First-principles data

| Crystal | Symmetry | System | Method | Remark | Surface energy γ [J/m2] |
|---|---|---|---|---|---|
| GaBP2(11-20) slab | #156 | t_film = 5.2 Å | PET-MAD-S 1.6 (machine-learned potential) | - | 0.80 |
| Sc2S3 | C2/m | (010) surface, 21.9 Å film | vdW-DF-cx | doubtful: it includes the strain energy of another functional's geometry | 0.76 |
| Rb2SbBr6(111) slab | #225 | t_film = 18.4 Å | PBEsol | - | 0.06 |
| Ga3NPAs | Cm | (010) surface, 5.5 Å film | vdW-DF-cx | doubtful: it includes the strain energy of another functional's geometry | 0.94 |